First-principles data

formula; case; functional; remark; result
AB-type thermal ALD of Ru on Ru(10-15) (A = RuCp2, B = O2); doses: 10 Pa for 2 s then 100 Pa for 10 s, with 5 s purges; a mean-field microkinetic model on r2SCAN+rVV10//rev-vdW-DF2 (worse than guessing on published processes); "this model missed its lab check; every site acts as a step edge in the model; the precursor already loosens a ligand as it lands; the model has no sink for the precursor's carbon, so any that stays limits growth; saturation is unsure, as dense layers rebuild the surface; self-limited growth"; "net Ru growth per cycle (200 °C) 1.6 atoms/nm²; net Ru growth per cycle (300 °C) 1.8 atoms/nm²; net Ru growth per cycle (400 °C) 2.4 atoms/nm²"
thermal ALD of RuSi on Ru/Si-terminated CsCl-type RuSi(110) from Ru(C6H6)(chd), then SiHCl3, then H2; doses: 10 Pa for 2 s then 100 Pa for 10 s then 100 Pa for 10 s, with 5 s purges, chd: 1,3-cyclohexadiene; a mean-field microkinetic model on optB88-vdW//rev-vdW-DF2 (worse than guessing on published processes); "this model missed its lab check; growth from the precursor alone may be false; the model has no sink for the precursor's carbon, so any that stays limits growth; some by-products' volatility is assumed; no growth of RuSi, with solid C favoured; that may be false, as this functional puts deposition too far uphill; the amount may depend on the film's assumed reach"; "net Ru growth per cycle (300 °C) 0.12 atoms/nm²; net Si growth per cycle (300 °C) 0.14 atoms/nm²"